Calculated properties

Calculations on VKCl6 in R-3, rhombohedral with r²SCAN (remark: doubtful) yield an average electronic part of the relative permittivity of 4.904 and an orientationally averaged refractive index in the long-wavelength limit of 2.215.
With r²SCAN, we obtain for Ca3SbBrCl2 in P4/mmm, tetragonal a D_calc of 3.016 g/cm³, a nearest-neighbor distance averaged over all atoms of 2.973 angstrom, a lattice constant a of 6.038 angstrom, a unit-cell edge length c of 5.931 angstrom, an average nearest-neighbor distance around Br (CN = 4) of 3.019 angstrom and an average nearest-neighbor distance around Cl (CN = 4) of 2.992 angstrom.
Calculations on ZnSc4P4S in R3m with vdW-DF-C09 yield a direction-averaged hole mass mh (harmonic mean) of 2.371 m_0.
With r²SCAN, we obtain for AgOsO4 in I-4, tetragonal (remark: doubtful: it relaxed to a cell whose proportions differ from the given one's by over 8%) an enthalpy of formation of -0.71 eV/atom.
With GGA-PBEsol, we obtain for AlHfSr2O6 in Fm-3m, cubic a bulk modulus K of 165 GPa.
Calculations on Ca3Zn2Ga in P4/mmm (+1% biaxial strain in the (100) plane) with HISS yield a theoretical bandgap energy of 0.00 eV.
With WC, we obtain for NiRh2LiC in P4/mmm, tetragonal (in the unit cell of MgRh2NiC) a magnetization M of 0.00 μB/atom.
Calculations on MoGeSi in P-62m with HSE (remark: without LO-TO splitting) yield a maximum zone-center phonon frequency (no LO-TO splitting) of 391 cm-1.
Calculations on Ru6WNbSi4 in I4/mmm, tetragonal (4 GPa) with rev-vdW-DF2 yield a mean atomic volume of 13.3 A^3/atom.
With HSE, we obtain for ZnPbP2 in I-42d a theoretical direct band gap of 0.529 eV.
Calculations on AlYSc3N5 in I4mm, tetragonal with PET-MAD-S 1.6 (machine-learned potential) yield a frequency of the lowest Γ-point optical mode (negative values denote imaginary frequencies) of -220.5 cm-1.
With GGA-PBEsol, we obtain for Hf2Si in I4/mcm an enthalpy of formation of -0.80 eV/atom. Experiment gives Hf2Si (I4/mcm) a formation enthalpy of -190 kJ/mol (298 K).
Calculations on KLiSO4 in I-4, tetragonal (in the unit cell of LiAgSO4) with GGA-PBEsol (remark: without LO-TO splitting) yield a maximum zone-center phonon frequency (no LO-TO splitting) of 1145 cm-1.
With r²SCAN, we obtain for D022 vanadium trialuminide (-0.5% biaxial strain parallel to (110)) (remark: without LO-TO splitting) a maximum zone-center phonon frequency (no LO-TO splitting) of 411 cm-1.
Calculations on gallium(III) nitride (+4.5% shear deformation between [1-100] and [11-20]) with Stillinger-Weber (force field) yield a frequency of the lowest Γ-point optical mode (negative values denote imaginary frequencies) of 169.6 cm-1.
With r²SCAN, we obtain for Bi3K3Te2SSe3 in Cm, monoclinic (remark: doubtful) a direction-averaged hole mass mh (harmonic mean) of 0.815 m_0.
With r²SCAN, we obtain for SnGa2ZnN4 in I-42m, tetragonal (remark: doubtful) a total (electronic + ionic) dielectric constant of 11.2.
With HSE, we obtain for AlIn2La3 in P-3m1, trigonal a theoretical bandgap energy of 0.00 eV.
Calculations on Nb2CaSrB8 in Immm, orthorhombic with PET-OMat-S (machine-learned potential) yield a bulk modulus K of 180 GPa.
With GGA-PBEsol, we obtain for AlCo3 in Pm-3m, cubic an average DOS within approximately ±0.4 eV of the Fermi level of 1.475 states/eV per atom, a spin polarization near the Fermi level of -65.20 %, a highest Γ-point phonon frequency of the simulation cell of 374.0 cm-1 and a largest single-site spin moment (m_max) of 1.317 Bohr magnetons.
Calculations on Ti3Nb2Pd in P4/mmm with r²SCAN yield an average DOS within approximately ±0.4 eV of the Fermi level of 1.239 states/eV per atom.
Calculations on AgC2SeSO6F6 in P1, triclinic with DFT-LDA (remark: doubtful: it includes the strain energy of another functional's geometry) yield an enthalpy of mixing ΔH_mix from the P-1 end members AgC2S2O6F6 and AgC2Se2O6F6 of -1.222 meV/atom.
With HSE, we obtain for Al2AgPdTi2 in P-6m2, hexagonal a theoretical bandgap energy of 0.00 eV.
Calculations on RhSrGe3 in I4mm, tetragonal (2.5 GPa) with GGA-PBEsol yield a frequency of the lowest Γ-point optical mode (negative values denote imaginary frequencies) of 106.6 cm-1.
Calculations on CdGeAsP in I212121, orthorhombic with GGA-PBEsol yield a highest Γ-point phonon frequency of the simulation cell of 351.5 cm-1 and an enthalpy of mixing ΔH_mix from the I-42d end members CdGeP2 and CdGeAs2 of 5.722 meV/atom.
Calculations on Sn3GeO8 in R-3 with HSE yield a D_calc of 7.458 g/cm³, a nearest-neighbor distance averaged over all atoms of 1.963 angstrom, a lattice constant a of 6.981 angstrom, a unit-cell edge length c of 8.810 angstrom, an average nearest-neighbor distance around Sn (CN = 6) of 2.078 angstrom and an average nearest-neighbor distance around Ge (CN = 6) of 1.922 angstrom.
With GGA-PBEsol, we obtain for Sn2Ti2TeS3Se4 in P1, triclinic a GH of 9.02 GPa, a Young's modulus E in the Hill approximation of 22.51 GPa, a highest Γ-point phonon frequency of the simulation cell of 430.0 cm-1, an enthalpy of mixing ΔH_mix from the C2 end members TiSnS2Se2 and TiSnTe2Se2 of 2.030 meV/atom, a ν_VRH of 0.248 and an aggregate compressional wave velocity VP of 2.498 km/s.
Calculations on PbPt4 in I4/m, tetragonal with vdW-DF-cx yield a frequency of the lowest Γ-point optical mode (negative values denote imaginary frequencies) of 69.50 cm-1.
Calculations on Ag2ZnSnS4 in I-42m with vdW-DF-C09 yield a mean atomic volume of 22.8 A^3/atom.
With GGA-PBEsol, we obtain for AlGa4BN6 in R3, rhombohedral (8 GPa) (remark: without LO-TO splitting) a maximum zone-center phonon frequency (no LO-TO splitting) of 814 cm-1.
Calculations on VLuN2 in P63/mmc, hexagonal with GGA-PBEsol yield a frequency of the lowest Γ-point optical mode (negative values denote imaginary frequencies) of 81.10 cm-1.
With HSE, we obtain for Hf2CSn MAX phase (+6.75% shear deformation between [1-100] and [0001]) a theoretical bandgap energy of 0.00 eV.